Calculated properties

crystal; case; functional; remark; tungsten 4f7/2 electron binding energy below the Fermi level after calibration against a single experimental peak [eV]; W 4f7/2 BE shift from the substrate signal [eV]; W 4f7/2 initial-state shift vs. the substrate line [eV]; final-state term of ΔE_B(W 4f7/2) relative to the substrate peak [eV]
pristine tungsten (110) substrate; "surface W atom (bonded to 10 W, and to N of the adsorbate; 0.1 Å above the adsorbate-free surface's top heavy atom) beside intact adsorbed pyridine, adsorption density 0.88 nm⁻²"; r²SCAN ΔSCF on r²SCAN+rVV10 geometries; its lab check passed, but had no case like this; 31.45; 0.06; 0.16; -0.10